r2SCAN meta-GGA run on Sc6CO2N2 [No. 12] finished: interband ε_2 at 0.5 eV = 26, interband ε_2 at 0.75 eV = 13, interband ε_2 at 1 eV = 7.8, interband ε_2 at 1.25 eV = 8.7, interband ε_2 at 1.5 eV = 8.5, interband ε_2 at 2 eV = 6.5
r2SCAN meta-GGA run on WNi2Rh2 [No. 12] finished: interband ε_2 at 0.5 eV = 117, interband ε_2 at 0.75 eV = 76, interband ε_2 at 1 eV = 55, interband ε_2 at 1.25 eV = 44, interband ε_2 at 1.5 eV = 39, interband ε_2 at 2 eV = 36
r2SCAN meta-GGA run on TaNb2As [No. 82] finished: interband ε_2 at 3 eV = 18, interband ε_2 at 5 eV = 12
r2SCAN meta-GGA run on EuNi2Ge2 [I4/mmm] finished: interband ε_2 at 0.5 eV = 77, interband ε_2 at 0.75 eV = 46, interband ε_2 at 1 eV = 20, interband ε_2 at 1.25 eV = 14, interband ε_2 at 1.5 eV = 11, interband ε_2 at 2 eV = 8.7
r2SCAN meta-GGA run on Y3MgPd2CuAl2 [No. 38] finished: interband ε_2 at 3 eV = 11, interband ε_2 at 5 eV = 6.4
r2SCAN meta-GGA run on BaMg2In3 [No. 194] finished: interband ε_2 at 0.5 eV = 99, interband ε_2 at 0.75 eV = 53, interband ε_2 at 1 eV = 46, interband ε_2 at 1.25 eV = 32, interband ε_2 at 1.5 eV = 23, interband ε_2 at 2 eV = 15
r2SCAN meta-GGA run on BaAl3Ge2 [No. 12] finished: interband ε_2 at 0.5 eV = 38, interband ε_2 at 0.75 eV = 18, interband ε_2 at 1 eV = 20, interband ε_2 at 1.25 eV = 18, interband ε_2 at 1.5 eV = 16, interband ε_2 at 2 eV = 23
r2SCAN meta-GGA run on Ba2Mg6In3 [No. 189] finished: interband ε_2 at 0.5 eV = 77, interband ε_2 at 0.75 eV = 46, interband ε_2 at 1 eV = 24, interband ε_2 at 1.25 eV = 23, interband ε_2 at 1.5 eV = 18, interband ε_2 at 2 eV = 14
r2SCAN meta-GGA run on Sc3Pt2Zn [P-3m1] finished: interband ε_2 at 0.5 eV = 56, interband ε_2 at 0.75 eV = 38, interband ε_2 at 1 eV = 28, interband ε_2 at 1.25 eV = 24, interband ε_2 at 1.5 eV = 13, interband ε_2 at 2 eV = 7.7
r2SCAN meta-GGA run on ErTiGe [No. 129] finished: interband ε_2 at 0.5 eV = 18, interband ε_2 at 0.75 eV = 17, interband ε_2 at 1 eV = 18, interband ε_2 at 1.25 eV = 21, interband ε_2 at 1.5 eV = 19, interband ε_2 at 2 eV = 18
r2SCAN meta-GGA run on Ca2Ni4InGe3 [No. 115] finished: interband ε_2 at 3 eV = 7.4, interband ε_2 at 5 eV = 6.8
r2SCAN meta-GGA run on MgNiRhZn [No. 216] finished: interband ε_2 at 0.5 eV = 23, interband ε_2 at 0.75 eV = 25, interband ε_2 at 1 eV = 28, interband ε_2 at 1.25 eV = 27, interband ε_2 at 1.5 eV = 24, interband ε_2 at 2 eV = 18
r2SCAN meta-GGA run on Sc6TcTl2 [P-62m] finished: interband ε_2 at 3 eV = 13, interband ε_2 at 5 eV = 8.2
r2SCAN meta-GGA run on NiRh2Ir [No. 139] finished: interband ε_2 at 0.5 eV = 183, interband ε_2 at 0.75 eV = 133, interband ε_2 at 1 eV = 115, interband ε_2 at 1.25 eV = 101, interband ε_2 at 1.5 eV = 64, interband ε_2 at 2 eV = 38
r2SCAN meta-GGA run on Sc4NiGa [No. 11] finished: interband ε_2 at 3 eV = 13, interband ε_2 at 5 eV = 7.0
r2SCAN meta-GGA run on Ti3Ru4Sn [No. 47] finished: interband ε_2 at 0.5 eV = 8.0, interband ε_2 at 0.75 eV = 13, interband ε_2 at 1 eV = 20, interband ε_2 at 1.25 eV = 22, interband ε_2 at 1.5 eV = 30, interband ε_2 at 2 eV = 33
r2SCAN meta-GGA run on La2Pt3P [No. 69] finished: interband ε_2 at 0.5 eV = 38, interband ε_2 at 0.75 eV = 49, interband ε_2 at 1 eV = 38, interband ε_2 at 1.25 eV = 34, interband ε_2 at 1.5 eV = 24, interband ε_2 at 2 eV = 18
r2SCAN meta-GGA run on DyCd3 [No. 63] finished: interband ε_2 at 0.5 eV = 62, interband ε_2 at 0.75 eV = 46, interband ε_2 at 1 eV = 32, interband ε_2 at 1.25 eV = 30, interband ε_2 at 1.5 eV = 23, interband ε_2 at 2 eV = 15
r2SCAN meta-GGA run on Rh6ZnGa5 [No. 65] finished: interband ε_2 at 3 eV = 13, interband ε_2 at 5 eV = 4.3
r2SCAN meta-GGA run on ReGa3 [No. 136] finished: interband ε_2 at 3 eV = 10, interband ε_2 at 5 eV = 19
r2SCAN meta-GGA run on Sc5Ni2Te [I4/mcm] finished: interband ε_2 at 3 eV = 13, interband ε_2 at 5 eV = 6.6
r2SCAN meta-GGA run on Sr3Zn7Ga4 [No. 12] finished: interband ε_2 at 3 eV = 12, interband ε_2 at 5 eV = 4.6
r2SCAN meta-GGA run on YZrCu [No. 63] finished: interband ε_2 at 3 eV = 13, interband ε_2 at 5 eV = 6.6
r2SCAN meta-GGA run on Hf2Ga3 [No. 83] finished: interband ε_2 at 3 eV = 19, interband ε_2 at 5 eV = 11